DFT results

| compound | system | functional | net Bader charge of the reacting Ga atom at the saddle point [e] | net Bader charge of the reacting As atom at the saddle point [e] | net Bader charge of the reacting S atom at the saddle point [e] | net Bader charge of the reacting H atom at the saddle point [e] |
|---|---|---|---|---|---|---|
| unpassivated GaAs(110) surface | reaction H2S → SH* + H* (dissociative adsorption), A = 1.35 nm² per surface cell | r2SCAN+rVV10 | 0.84 | -0.61 | -0.34 | 0.08 |